Simulation summary

interstitial In in Si-rich a-SiN:H (13 at.% H), charge 0, mean over cells' lowest sites by r²SCAN (remark: this method missed its lab check; the glass is a bond-switching model; charge or spin leaves the guest in some cells) => nearest-neighbor distance of In 2.65 Å
one additional In atom in an amorphous SiO2 network carrying one OH group per six Si atoms, charge +1, mean over cells' lowest sites by r²SCAN (remark: this method missed its lab check; the glass is a bond-switching model) => nearest-neighbor distance of In 2.57 Å
an extra In atom in amorphous sp²-bonded BN, charge +3, mean over cells' lowest sites by r²SCAN (remark: this method missed its lab check; the glass is a bond-switching model; charge or spin leaves the guest in some cells; an electronic state is unsure) => nearest-neighbor distance of In 2.29 Å
additional indium atom in the amorphous Si2N2O matrix, charge 0, mean over cells' lowest sites by r²SCAN (remark: this method missed its lab check; a learned potential made the glass; charge or spin leaves the guest in some cells; the guest binds to a flaw of the glass in some cells) => nearest-neighbor distance of In 2.53 Å
additional indium atom in the amorphous SiO2 matrix, charge +1, mean over cells' lowest sites by r²SCAN (remark: this method missed its lab check; a learned potential made the glass) => nearest-neighbor distance of In 2.76 Å
Mo [#229], In solute substituting for Mo at the edge dislocation with Burgers vector 1/2⟨111⟩, Burgers vector 1/2⟨111⟩, line along ⟨112⟩, glide plane (110), one defect per 7.7 Å of line by GGA-PBEsol => dNN(In) in the bulk 2.79 Å, Löwdin atomic charge on In (bulk) -0.79 e
additional indium atom in the amorphous Si3N4 matrix, charge +3, mean over cells' lowest sites by r²SCAN (remark: this method missed its lab check; a learned potential made the glass; the guest binds to a flaw of the glass in some cells) => nearest-neighbor distance of In 2.08 Å
ZnO [#186], In substituting for Zn at a mixed (a+c) threading dislocation, Burgers vector 1/3⟨11-23⟩, line along [0001], glide plane (1-100), lowest core structure found, one defect per 10.4 Å of line by r²SCAN => shortest interatomic distance from In in the bulk crystal (charge state +1) 2.06 Å, Löwdin atomic charge on In in the bulk (q = +1) 0.97 e